Q: What does LC-ωPBE-D3(BJ)/SMD//B3LYP-D4 give for the Si-Si bond oxidation of Si(OH)₃-Si(GeH₃)₃ (SiGe cluster model) by peracetic acid in aqueous solution (multistep oxidation in 1 M etchant with 3 extra explicit solvent waters) (remark: this method missed its lab check)?
A: The Gibbs energy of the reactant complex relative to the separated reactants (25 °C) is 10.6 kJ/mol, the Gibbs energy of the first transition state relative to the separated reactants (Si-O forms and H transfer, 25 °C) is 72.9 kJ/mol, the Gibbs energy of the first intermediate relative to the separated reactants (adduct, 25 °C) is 64.4 kJ/mol, the Gibbs energy of the second intermediate relative to the separated reactants (adduct, 25 °C) is 48.9 kJ/mol, the Gibbs energy of the third transition state relative to the separated reactants (Si-O forms, Si-Si breaks, O-O breaks and H transfer, 25 °C) is 86.1 kJ/mol and the Gibbs energy of the product complex relative to the separated reactants (25 °C) is -499.1 kJ/mol.

Task: estimate the r2SCAN-D4/SMD//B3LYP-D4 result for Si–Ge bond cleavage in SiH(OH)₂-GeH₃ (a cluster model of SiGe) by aqueous F⁻ in the presence of NH₄⁺ (associative route in 1 M pre-associated etchant with 3 extra explicit solvent waters) (remark: this method missed its lab check).
Answer: Gibbs energy of the reactant complex relative to the separated reactants (25 °C) 2.9 kJ/mol, Gibbs energy of the first transition state relative to the separated reactants (Si-F forms, 25 °C) 32.1 kJ/mol, Gibbs energy of the first intermediate relative to the separated reactants (adduct, 25 °C) 25.0 kJ/mol, Gibbs energy of the second transition state relative to the separated reactants (Si-Ge breaks, 25 °C) 29.9 kJ/mol, Gibbs energy of the second intermediate relative to the separated reactants (with the bond broken and a new group on the center, 25 °C) 1.9 kJ/mol and Gibbs energy of the third transition state relative to the separated reactants (H transfer, 25 °C) 1.3 kJ/mol